First-principles data

A C atom (bonded to 3 H and In; C-In 2.18 Å) of intact adsorbed (3-dimethylaminopropyl)dimethylindium on amorphous InGaZnO4 with 6.9 OH per nm² (coverage 0.86 per nm²) was studied in r²SCAN ΔSCF on r²SCAN+rVV10 geometries (remark: not checked against measurements; one small patch, and a learned potential made the glass; the surface is metastable, as it has a lower form; partly dissociated, with a bond stretched by over 18%; a bond of the surface opens), where its core-level C 1s binding-energy shift (relative to C bonded to 3 H and In in gaseous InMe2(dmp)) equals -0.63 eV, its initial-state part of the C 1s shift (relative to C bonded to 3 H and In in gaseous InMe2(dmp)) equals 0.12 eV and its final-state (screening) part of the C 1s shift (relative to C bonded to 3 H and In in gaseous InMe2(dmp)) equals -0.75 eV. Within r²SCAN+rVV10, the etch step (*Ge)2(*GeH)Ge(SH) + H2O(g) + H2O(g) → (*Ge)2(*GeH)Ge(OH) + H2O(g) + H2S(g) (H2O replacing SH, with a second H2O as the proton's relay) on Ge(100)-(2×1), with one SH and one H on each dimer, and every SH on the same side of the row (at a site where one Ge atom starts bonded to S at 2.26, Ge at 2.45, Ge at 2.46, Ge at 2.50 Å, 1.28 nm² cell) is found to have a length of the new Ge-O bond in the product of 1.79 Å. Within HSE06-D3(BJ), the band of the antisymmetric C-H stretch of CH3 bonded to N (mixed with the C-H stretch of CH3 bonded to N; the 3rd highest in wavenumber of 3 such; 2 modes per cell) at the reacting site after the step Hf(NMe2)4 → Hf(NMe2)3* + NMe2* on bare AlN(10$\bar{1}$0) surface (0.9 nm² cell) (remark: the product may have lower forms) is found to have a mean length of the stretching bonds of 1.102 Å. An O atom (bonded to 3 In and 1 Ga; 3.09 Å from the defect) (the higher in coupling of 2 such) at interstitial H (charge +1; as a hydroxyl; nearest metals Ga at 2.4 Å, In at 2.6 Å, Ga at 2.7 Å, Ga at 3.1 Å and Ga at 3.2 Å) in amorphous In-Ga-Zn oxide (In:Ga:Zn = 3:2:1) was studied in DFT (r2SCAN) (remark: such values missed their lab check; a learned potential made the glass; includes a lasting rearrangement of the glass), where its quadrupole coupling C_Q of ¹⁷O equals 3.57 MHz and its field-gradient asymmetry η equals 0.38. Within ωB97M-V/SMD//B3LYP-D4 with 12 explicit outer waters, aqueous [AsO(C6H4O2)]⁻ (trigonal pyramidal, singlet, ligand bound by 2 phenolic O; ligand, in any protonation state: catecholate) is found to have a total intrinsic atomic orbital charge on the outer waters of -0.39 e. An Al–Li defect pair (Al$_{\mathrm{Ga}}$–Li$_{\mathrm{Ga}}$) in GaN (net spin 3 μB at charge +1 and 2 μB at charge 0) was studied in HISS (remark: the same atoms are lower as another defect; the spin is unsure; such values missed their lab check), where its relaxation energy (charge +1, from the geometry of charge 0) equals 0.74 eV, its Huang Rhys factor (charge +1, from the geometry of charge 0) equals 18, its effective phonon energy (charge +1, along the +1/0 configuration coordinate) equals 36 meV, its relaxation energy (charge 0, from the geometry of charge +1) equals 0.83 eV, its Huang Rhys factor (charge 0, from the geometry of charge +1) equals 18 and its effective phonon energy (charge 0, along the +1/0 configuration coordinate) equals 41 meV. Within rev-vdW-DF2, NH$_3$* dissociation to NH$_2$* + H* on PF$_3$/Ru(0001) with 2.9 PF$_3$ species/nm² (1.02 nm² cell) (remark: this method missed its lab check on clean surfaces' barriers; any barrier to entering the layer is left out) is found to have an energy of the transition state relative to the gas-phase reactant of -0.11 eV. Within rev-vdW-DF2, gaseous Cu(C14H20O2)2 (C14H20O2 has SMILES CC(C)(C)C1=CC=C(C(C)(C)C)C(=O)C1=O) (from the crystal with space group P21/c, 2 formula units per primitive cell) is found to have a dipole moment of 0.00 D and a mean Cu-O bond length of 1.906 Å. Within DFT-PBEsol, the band of the symmetric C-H stretch of CH3 bonded to Si (one mode per cell) at the reacting site before the step F* + SiMe3* → SiMe3F (earlier: SiMe3F dissociates at its bond to F) on clean Mo(110) (1.1 nm² cell) (remark: not checked against measurements) is found to have an infrared intensity (per cell, field normal to the surface) of 6.4 km/mol. Within DFT (r2SCAN), an O atom (bonded to 2 Ga and 1 Zn; 2.20 Å from the defect) at an O vacancy holding one H (charge -1; as H on metal; the missing O was bonded to 2 Ga and 2 Zn; nearest metals Ga at 1.1 Å, Ga at 1.7 Å, Zn at 2.3 Å, Zn at 2.4 Å and Zn at 3.5 Å) in amorphous GaZnO_x (Ga/Zn = 1/1) (remark: such values missed their lab check; a learned potential made the glass; metals trap two of the electrons) is found to have a quadrupole coupling C_Q of ¹⁷O of 5.70 MHz and a field-gradient asymmetry η of 0.62. A Sc–Si defect pair (Sc$_{\mathrm{Zr}}$–Si$_{\mathrm{Zr}}$) in monoclinic ZrO$_2$ (P2$_1$/c) (charge -1, C1 symmetry, local vibrational mode: the 2nd highest of 3) was studied in HSE06 at r²SCAN's lattice (remark: its lab check passed, but had no case like this), where its harmonic wavenumber equals 883 cm-1. an W atom dissolved interstitially in amorphous GeSe (charge 0, mean over cells' lowest sites) was studied in DFT (r2SCAN) (remark: this method missed its lab check; a learned potential made the glass), where its distance from W to its nearest atom equals 2.48 Å. Within r²SCAN+rVV10, perovskite BaZrO$_3$ with 2 Nd substituting for Ba and 1 Ba vacancy per 8 formula units (lowest arrangement found, stress-free, space group Pmm2) (remark: not checked against measurements) is found to have a mean bond length of Nd of 2.539 Å, a shortest bond of Nd of 2.418 Å, an effective coordination number of Nd of 7.3, a largest displacement of Nd from its ideal site of 0.53 Å, a mean bond length of Ba of 2.880 Å and a shortest bond of Ba of 2.681 Å. Vacancy-mediated La diffusion on the Al sublattice in AlAs (path: the lowest for long-range travel, charge -3) was studied in DFT (r2SCAN) (remark: not checked against measurements), where its lowest principal value of the saddle's elastic dipole less the ground state's orientation average (positive if it expands the crystal) equals -12.3 eV, its middle principal value of the saddle's elastic dipole less the ground state's orientation average (positive if it expands the crystal) equals 1.5 eV and its highest principal value of the saddle's elastic dipole less the ground state's orientation average (positive if it expands the crystal) equals 3.0 eV. Within DFT (r2SCAN), C on O's site next to C on O's site in HfO2 (Pca21) (charge +4, at a 4-fold site of O, C1 symmetry, atom: the other of the defect's two C, with 1 C, 4 Hf and 4 O as neighbours) is found to have an on-site force constant (stiffest axis, with all other atoms held) of 56.5 eV/Å², an on-site force constant (middle axis, with all other atoms held) of 22.6 eV/Å² and an on-site force constant (softest axis, with all other atoms held) of 8.12 eV/Å². Within rev-vdW-DF2, the band of the Si-O stretch of OH bonded to Si (mixed with the motion of the slab's own bonds; the higher in wavenumber of 2 such; 2 modes per cell) at the reacting site after the step O-SiMe3* + SiH2Cl2 → O-SiH2Cl* + SiMe3Cl (earlier: SiMe3(NMe2) binds at O-H and loses NMe2 as HNMe2) on α-cristobalite SiO$_2$(101) with a single-silanol density of 4.9 nm⁻² (1.6 nm² cell) (remark: the product may have lower forms) is found to have a mean length of the stretching bonds of 1.639 Å. the short-circuited Pt/BaTiO$_3$/Pt heterostructure (tetragonal P4mm film, all layers (001)-oriented) (17 cation planes thick, ending in TiO2, fcc Pt strained to fit the film, abrupt single-domain model, with Al in place of all the outermost cations at its top interface, polarized toward the top interface, reached by spontaneous reversal from the opposite polarity) was studied in LDA on r²SCAN+rVV10 geometries (remark: the same calculation in HSE06 missed its lab check; carriers spilled into the film in r2SCAN+rVV10, so barriers and fields reflect a pinned band edge, not the interface), where its electron barrier (interface that the polarization points away from) equals 0.21 eV, its electron barrier (interface that the polarization points toward) equals -0.21 eV, its hole barrier (interface that the polarization points away from) equals 1.56 eV and its hole barrier (interface that the polarization points toward) equals 1.98 eV. Interstitial H in MgO (Fm-3m) (net spin 1 μB at charge 0 and 0 μB at charge -1) was studied in HISS (remark: one charge is never the lowest (negative U); such values missed their lab check), where its relaxation energy (charge 0, from the geometry of charge -1) equals 2.04 eV, its Huang Rhys factor (charge 0, from the geometry of charge -1) equals 30, its effective phonon energy (charge 0, along the 0/-1 configuration coordinate) equals 63 meV, its relaxation energy (charge -1, from the geometry of charge 0) equals 2.31 eV, its Huang Rhys factor (charge -1, from the geometry of charge 0) equals 33 and its effective phonon energy (charge -1, along the 0/-1 configuration coordinate) equals 68 meV. The etch step *SH + *SH → *S + H2S(g) (H2S forming from SH and a neighbouring SH; once the site has reacted with 2 HBr) on bare ZnS(110) (zinc-blende phase) (1.22 nm² cell) was studied in RPBE//r²SCAN+rVV10 (remark: not checked against measurements; other bonds change too; the initial surface may have a lower form), where its reaction energy (to the separated products, at the best site found) equals 0.11 eV. The band of the Si-H stretch of SiH bonded to Ge and two Si (one mode per cell) at the reacting site after the step SiH2Cl2(g) → SiHCl2* + H* (at the two atoms of one dimer (bare Si and bare Ge)) on bare Si(001)-2×1 (2.4 nm² cell) was studied in r²SCAN+rVV10 (remark: not checked against measurements; the product may have lower forms), where its infrared intensity (per cell, field normal to the surface) equals 8.4 km/mol. An O atom (bonded to 2 Ga and 2 Zn; to 1 Ga and 2 Zn without the defect; 2.59 Å from the defect) at interstitial H (charge -1; as a hydroxyl; nearest metals Ga at 2.4 Å, Ga at 2.4 Å, Ga at 2.7 Å, Zn at 2.8 Å and Ga at 3.1 Å) in amorphous GaZnO_x (Ga/Zn = 2/1) was studied in LAK on r²SCAN geometries (remark: such values missed their lab check; a learned potential made the glass; metals trap two of the electrons; includes a lasting rearrangement of the glass), where its quadrupole coupling C_Q of ¹⁷O equals -2.88 MHz. Within a collision-limit estimate on r²SCAN-D4//PBE0-D3(BJ), the gas-phase reaction ZrCl(OMe)3 → ZrCl(OMe)2 + OMe (remark: not checked against measurements) is found to have a log10 of an upper bound on the high-pressure rate constant in s⁻¹ (200 °C) of -30.4, a log10 of an upper bound on the high-pressure rate constant in s⁻¹ (300 °C) of -21.7 and a log10 of an upper bound on the high-pressure rate constant in s⁻¹ (400 °C) of -15.5. Within transition-state theory on PBEsol with r²SCAN+rVV10's prefactor, a single Mn atom adsorbed at the B step edge (triangular microfacet) of Au(111) (remark: the same calculation in r2SCAN+rVV10 missed its lab check on barriers; the adatom is metastable, as it's lower once it enters or rearranges the surface) is found to have a rate per path of descending the step by a hop (25 °C) of 370000 s⁻¹, a rate per path of descending the step by a hop (100 °C) of 8.7e+06 s⁻¹, a rate per path of descending the step by a hop (250 °C) of 3.2e+08 s⁻¹ and a rate per path of descending the step by a hop (400 °C) of 2.3e+09 s⁻¹. Within rev-vdW-DF2, antiparallel BL MgBr$_2$ in the AbC AcB → AbC BaC sliding transition (sites lettered from the bottom, anions in capitals) (remark: not checked against measurements; sensitive to the choice of valence shells) is found to have an interlayer binding energy of 12.49 meV/Å², a sliding barrier of 10.75 meV per unit cell, a sliding barrier per area of 0.845 meV/Å² and a peak interlayer shear stress of 193 MPa. A Ga–Mg defect pair (Ga$_{\mathrm{Al}}$–Mg$_{\mathrm{Al}}$) in theta-Al$_2$O$_3$ (charge 0, spin 1/2, on the Al site with 4 O at a mean 1.77 Å and the Al site with 6 O at a mean 1.93 Å, about C1 symmetry, nucleus: Al with 4 O at 1.73 to 1.82 Å, 1.82 Å from the atom with the most spin) was studied in PBEsol on HSE06 geometries (remark: HSE06, which gave the structure, may spread the hole too far), where its quadrupole coupling eQVzz/h of ²⁷Al equals 7.93 MHz and its net spin on the atom (in its Voronoi cell) equals -0.002 electrons. an Ir adatom on Mg(0001) was studied in r²SCAN+rVV10 (remark: this method missed its lab check on barriers; the adatom is metastable, as it's lower once it enters or rearranges the surface), where its barrier for exchange with a surface atom equals 0.097 eV. a bilayer of SnSSe (S-Sn-Se from the bottom) on SnSSe (Se-Sn-S from the bottom) in AcB CaB stacking (sites lettered from the bottom, anions in capitals) was studied in DFT (LDA) (remark: not checked against measurements), where its interlayer spacing between the facing atomic planes equals 2.681 Å, its electrostatic potential step (vacuum above minus below) equals -49.6 mV, its interlayer shear mode of rigid layers equals 22.3 cm-1, its interlayer breathing mode of rigid layers equals 32.1 cm-1 and its mean electrostatic potential at the upper layer's atoms minus the lower's equals -54.1 mV. Within r²SCAN+rVV10, P in place of Hf at the 180° domain wall on (010) in polar orthorhombic (Pca21) Hf0.5Zr0.5O2 (with the tetragonal pattern reversed and the polar layers in register, which is locally Pbca, cations ordered in planes that alternate along c, charge +1, defect at (0, 0, 0) of the non-polar parent's cell, one defect per 53 Å² of wall, wall moving with oxygen crossing the cation plane) (remark: not checked against measurements; the defect partly reverses its neighbours; a lower path may be missing; uncorrected for its images' field, which can attract the wall) is found to have a barrier for the wall to step through the defect (easier direction) of 1.132 eV, a barrier for the wall to step through the defect (harder direction) of 1.386 eV, a highest overall climb for the wall to pass the defect (easier direction) of 1.796 eV and a highest overall climb for the wall to pass the defect (harder direction) of 1.797 eV. Within HSE06 ΔSCF on r²SCAN+rVV10 geometries, a C atom (in C2H6N; bonded to 3 H and N; one of 2 alike) of the adsorbed product of the step Zr(NMe2)4 → Zr(NMe2)3* + NMe2* on wurtzite (B4) ZnO with a bare (10$\bar{1}$0) surface (coverage 0.75 per nm²) (remark: not checked against measurements; the product may have lower forms) is found to have a core-level C 1s binding-energy shift (relative to C bonded to 3 H and N in gaseous Zr(NMe2)4, a mean over 8 such atoms) of -0.70 eV. 3C-SiC (F-43m) with Mg on 1.56% of the C sites (7.6×10²⁰ cm⁻³) (periodic array of neutral dopants, at the undoped r2SCAN lattice, site symmetry 3m, no spin-orbit coupling) was studied in DFT (r2SCAN) (remark: not checked against measurements; another form is close in energy, and other methods may prefer it), where its shift of the valence band edge on doping (aligned at the host's cores) equals -0.069 eV, its spectral weight kept by the valence band edge equals 87 %, its share of the valence band edge on Mg equals 0.1 %, its shift of the conduction band edge on doping (aligned at the host's cores) equals 0.027 eV, its spectral weight kept by the conduction band edge equals 82 % and its share of the conduction band edge on Mg equals 2.2 %. Within LAK on r²SCAN geometries, AlP (F-43m) with Zn replacing 1.56% of the Al atoms (3.8×10²⁰ cm⁻³) (periodic array of neutral dopants, at the undoped r2SCAN lattice, no spin-orbit coupling) (remark: not checked against measurements) is found to have a shift on doping of the lowest level into which the valence band edge splits of -0.212 eV, a spectral weight of the lowest level into which the valence band edge splits of 20 %, a shift on doping of the second-lowest level into which the valence band edge splits of 0.104 eV and a spectral weight of the second-lowest level into which the valence band edge splits of 79 %. an La atom dissolved interstitially in amorphous MgSiO$_3$ (mean over cells' lowest sites) was studied in HSE06 on r²SCAN geometries (remark: not checked against measurements; a learned potential made the glass; a charge between them is left out, as it didn't stay on the guest), where its transition level above valence band (+3/+1) equals 4.26 eV.